Hg₃BeSTe₃ (space group R3m) by PBEsol -> softest optical mode frequency at q = 0 (negative if unstable) 16.65 cm^-1
C₁₂H₄I₄Te₂S₄ (space group P-1) by r2SCAN+D3(BJ) -> heat of formation 0.2 eV atom⁻¹